Calculated properties

Compound & Space group & System & Functional & Remark & Result \\
\hline
c-In$_2$O$_3$ & - & complex of Ti incorporated on the In sublattice and the In vacancy, at In sites with 6 O neighbors (average 2.18 Å) and 6 O neighbors (average 2.19 Å), spin moment 2 μB in the +2 charge state and 1 μB in the +1 charge state & r2SCAN & the same atoms are lower as another defect; one charge would lose its carrier to a band; the host also self-traps holes; such energies were too low in their lab check & vertical photoionization energy (hole release from charge +2) 0.60 eV \\
Au(100) + 11.9 F/nm² (adsorbed on the bare surface) & - & surface area of 1.34 nm² per cell & r2SCAN+rVV10 & a rebuilt layer, which a real surface needn't reach; from a provisional projection & mean ICOHP of the intact back bonds to Au before the modification (lifted surface Au bonded to 2 F of the added atoms) -0.83 eV; mean ICOHP of the intact back bonds to Au after the modification (lifted surface Au bonded to 2 F of the added atoms) -0.79 eV \\
amorphous 2:3:1 indium-gallium-zinc oxide & - & Zn atom (bonded to 4 O at 1.85 to 2.02 Å), pristine structure from quench run 7 & HSE06 on r2SCAN geometries & such values missed their lab check; a learned potential made the glass & quadrupole coupling C_Q of ⁶⁷Zn -19.2 MHz \\
SiFN(CH3)2 adsorbed on Si/Ti-terminated Ti5Si3(0001) & - & - & rev-vdW-DF2 & the program warned about an electronic state & shortest bond from adsorbate N to surface Ti 2.27 Å; shortest bond from adsorbate Si to surface Ti 2.44 Å; shortest bond from adsorbate F to surface Ti 2.15 Å; longest C-N bond length within the adsorbate 1.49 Å; N-Si bond length within the adsorbate 1.83 Å; Si-F bond length within the adsorbate 1.76 Å \\
gaseous Fe(CO)3(PF3) & - & name: tricarbonyl(trifluorophosphine)iron & r2SCAN-D4//ωB97X-D3(BJ) & not checked against measurements; a ground state's spin is unsure & vertical ionization energy 8.55 eV; adiabatic ionization energy 7.73 eV; adiabatic electron affinity 2.72 eV \\
layer of adsorbed CN on aluminum-terminated Ni$_2$Al$_3$ (10$\bar{1}$1) & - & in-plane cell area 1.21 nm² & RPBE//rev-vdW-DF2 & not checked against measurements & mean formation energy per adsorbate (0.8 per nm², against CH4(g), NH3(g) and H2(g)) 2.34 eV; mean formation energy per adsorbate (4.1 per nm², against CH4(g), NH3(g) and H2(g)) 2.38 eV; mean formation energy per adsorbate (5.8 per nm², against CH4(g), NH3(g) and H2(g)) 2.54 eV; mean formation energy per adsorbate (8.3 per nm², against CH4(g), NH3(g) and H2(g)) 2.87 eV \\
reactant complex of the gas-phase reaction Ru(C2H5)Cp(CO)2 + Si(O)(OSiH3)2 → Ru(OSi(OSiH3)2(CH2CH3))Cp(CO)2 & - & singlet; second reactant: a molecular model of a silanone, which is an Si=O; surface modeled: silica & r2SCAN-D4//ωB97X-D3(BJ) & not checked against measurements & enthalpy at 298 K relative to the separated reactants -59.9 kJ/mol \\
(110) surface of ZnF$_2$ & - & reaction Zn* + NMe3(g) → Zn(NMe3)* at a top Zn atom (originally bonded to 5 F), surface area of 1.65 nm² per cell & HSE06-D3(BJ)//r2SCAN+rVV10 & not checked against measurements & reaction energy of the ligand's uptake -1.53 eV \\
CF3C(O)2CHC(CF3)O adsorbed on Rh(100) & - & - & rev-vdW-DF2 & - & net Bader charge on the adsorbate -1.49 e; work function change on adsorption (one adsorbate per 1.82 nm²) 0.39 eV; highest harmonic wavenumber of the adsorbate 3027 cm-1 \\
rhodium silicide (RhSi) & Pnma, no. 62 & Ni interstitial & optB86b-vdW on r2SCAN geometries & not checked against measurements & solution energy (against bulk Ni) 1.17 eV \\
β-Si$_3$N$_4$(0001) surface with 6.0 NH$_2$/nm² and 6.0 NH/nm² & - & reaction Ga-N-H* + TaCl5 → Ga-N-TaCl4* + HCl (next cycle's ligand exchange; following N-H* + GaMe3 → N-GaMe2* + CH4 and then N-GaMe2* + NH3 → N-GaMe(NH2)* + CH4 and then N-GaMe(NH2)* + NH3 → N-Ga(NH2)2* + CH4; the grafted Ga is bonded to one N and one NH2 of the surface), in-plane supercell area of 1.50 nm² & rev-vdW-DF2//r2SCAN+rVV10 & not checked against measurements & adsorption energy before reaction (negative if bound) -1.94 eV; reaction energy (from the separated reactants to the separated products) -1.06 eV; reaction energy (from the separated reactants to the separated products, at the best site found) -1.27 eV; reaction energy (from the separated reactants to the adsorbed products, before desorption) -1.51 eV; desorption energy of the gaseous product 0.45 eV \\
a-InGaZnO$_4$ (low density, 4.75 g/cc) & - & O atom (of those within 4 Å) whose 1s level changes most at an O vacancy (charge +2) & r2SCAN with a full core hole & such values missed their lab check; a learned potential made the glass; some sites aren't minima in HSE06; some sites include a lasting rearrangement of the glass & onset of the O K-edge absorption (where the cross-section reaches 0.25 Mb, with 1 eV broadening, calibrated to ZnO's measured peak, mean over 36 sites) 531.69 eV; onset of the O K-edge absorption (where the cross-section reaches 0.25 Mb, with 1 eV broadening, calibrated to ZnO's measured peak, lowest of 36 sites) 529.89 eV; onset of the O K-edge absorption (where the cross-section reaches 0.25 Mb, with 1 eV broadening, calibrated to ZnO's measured peak, highest of 36 sites) 532.42 eV; scatter (1σ) of the onset of the O K-edge absorption (over 36 sites) 0.60 eV; onset of the O K-edge absorption (where the cross-section reaches 0.25 Mb, with 1 eV broadening, calibrated to ZnO's measured peak, mean over the 3 sites where it's bonded to 2 Ga and 1 Zn) 532.03 eV; onset of the O K-edge absorption (where the cross-section reaches 0.25 Mb, with 1 eV broadening, calibrated to ZnO's measured peak, mean over the 5 sites where it's bonded to 2 In and 1 Ga) 531.23 eV \\
otherwise clean InN(10-10) & - & reaction CH3* + H* → CH4(g) (recombinative desorption) at two bonded surface atoms (In-CH3 and N-H), 1.61 nm² cell & HSE06-D3(BJ)//r2SCAN+rVV10 & r2SCAN+rVV10 missed its lab check on barriers & activation barrier 2.44 eV; reverse barrier (from the adsorbed products) 1.00 eV \\
initially bare ZrN(100), after replacing 9.5 N per nm² by 2 O each & - & surface area of 0.84 nm² per cell & r2SCAN+rVV10 & a rebuilt layer, which a real surface needn't reach; the slab may be too thin & mean Bader charge before the modification (lifted surface Zr bonded to 5 O of the added atoms) 1.99 e; mean Bader charge after the modification (lifted surface Zr bonded to 5 O of the added atoms) 2.60 e \\
amorphous 1:2:1 indium-gallium-zinc oxide & - & O atom (bonded to 2 Ga and 2 Zn at 1.86 to 2.17 Å), pristine structure from quench run 7 & HSE06 on r2SCAN geometries & such values missed their lab check; a learned potential made the glass; the sign means little, as η is near 1 & quadrupole coupling C_Q of ¹⁷O 1.15 MHz \\
ordered Mg$_{0.75}$Cd$_{0.25}$Te & P$\bar{4}$3m, no. 215 & Fe incorporated on the Mg sublattice, atomically ordered alloy, each species in equilibrium with its pure elemental phase & HSE06 & a hybrid suits this metal reservoir poorly; not checked against measurements & formation energy with Fermi level in mid gap 1.36 eV; most stable charge with Fermi level in mid gap 0.00 e; formation energy with Fermi level at valence band top (charge +1) 1.09 eV; formation energy with Fermi level at valence band top (charge 0) 1.36 eV; formation energy with Fermi level at valence band top (charge -1) 3.90 eV \\
Na on W's site in amorphous W36Si14N50 & - & mean over sites & RPBE on r2SCAN geometries & not checked against measurements; a learned potential made the glass; only 2 sites gave a value; sites were chosen for an easy hop of the host's atom & barrier to hop into a neighbouring W vacancy 0.81 eV \\
In_As point defect near the HfO$_2$/In-terminated InAs(001) heterointerface & - & 5.0 Å into the InAs from interface 2, the lower cation-terminated (001) face of InAs against HfO2, at a site bonded to 4 In & HSE06 & one site in one model; this method missed its lab check & vertical level above valence band of InAs (charge +1 to 0) 0.46 eV; relaxation energy after the vertical transition (charge +1 to 0) 0.29 eV; vertical level above valence band of InAs (charge 0 to +1) -0.11 eV; relaxation energy after the vertical transition (charge 0 to +1) 0.28 eV; mass-weighted displacement ΔQ between the charge states (+1/0) 4.6 amu^½ Å \\
S penetration TS at NiSi$_2$(111) (Si-terminated) & - & S coverage 2.0 atoms/nm², between the most stable surface site and the most stable subsurface site up to 2.58 Å deep & rev-vdW-DF2 & the saddle leads to a state with a displaced host atom & vibrational frequency of S in the fixed host (lower of two modes across the path) 229 cm⁻¹; vibrational frequency of S in the fixed host (higher of two modes across the path) 265 cm⁻¹ \\
crystalline BAs (F-43m) containing 3.12 S_As impurities per hundred As sites (1.1×10²¹ cm⁻³) & - & periodic charge-neutral doping, pristine r2SCAN lattice constants, SOC not included & LAK on r2SCAN geometries & not checked against measurements & number of free electrons per dopant 1 \\
beta-Ga$_2$O$_3$ & C2/m, no. 12 & complex of the H interstitial and the O self-interstitial, total magnetic moment 1 μB for q = 0 and 0 μB for q = -1, metastable configuration at q = -1 & HISS & one charge is never the lowest (negative U); such values missed their lab check & relaxation energy (charge 0, from the geometry of charge -1) 1.99 eV; Huang Rhys factor (charge 0, from the geometry of charge -1) 57; effective phonon energy (charge 0, along the 0/-1 configuration coordinate) 32 meV; relaxation energy (charge -1, from the geometry of charge 0) 2.26 eV; Huang Rhys factor (charge -1, from the geometry of charge 0) 56; effective phonon energy (charge -1, along the 0/-1 configuration coordinate) 38 meV \\
amorphous 1:3:6 indium-gallium-zinc oxide & - & O atom (bonded to 1 Ga and 3 Zn; 3.29 Å from the defect) at interstitial H (charge -1; as a hydroxyl; nearest metals Zn at 2.4 Å, Ga at 2.4 Å, Ga at 2.6 Å, Ga at 2.8 Å and Zn at 3.1 Å) & r2SCAN & such values missed their lab check; a learned potential made the glass; metals trap two of the electrons, and in HSE06 such forms are almost never as stable as charge +1 & quadrupole coupling C_Q of ¹⁷O 2.51 MHz; field-gradient asymmetry η 0.62 \\
H$_3$O⁺-mediated Si–N hydrolysis in the SiN_x cluster model Si(OH)$_3$-NHSiH$_3$ in aqueous acid & - & microsolvated with 1 extra H2O, 1 mol·L⁻¹ etchant, associative (via adduct) & PBE0-D3(BJ)/SMD//B3LYP-D4 & this method missed its lab check; the change with temperature is unreliable; with so few waters the barrier may be far off; ωB97M-V's Si-N barriers are far below those from measured etch rates & log10 of the Eyring rate per bond in s⁻¹ (80 °C, 1 mol/L of etchant) 8.0; log10 of the Eyring rate per bond in s⁻¹ (160 °C, 1 mol/L of etchant) 7.6 \\
clean (111) surface of copper & - & band of the bend of CH bonded to two C and Cu (mixed with the C-C stretch of CH bonded to two C and Cu; the 4th highest in wavenumber of 8 such; 2 modes per cell) at the reacting site after the step RuCp2 → Ru(C5H5)* + C5H5*, in-plane cell area of 0.9 nm² & rev-vdW-DF2 & such values missed their lab check in r2SCAN+rVV10; the product may have lower forms & harmonic wavenumber (intensity-weighted mean) 967 cm-1 \\